{"formula": "BBrMg₂N₂", "sg": "No. 15", "case": "at 4 GPa", "xc": "TASK", "computed band gap [eV]": 5.68}
{"formula": "InTi₂W", "sg": "No. 123", "case": "+1% uniaxial strain along [110]", "xc": "HSE06", "computed band gap [eV]": 0.00}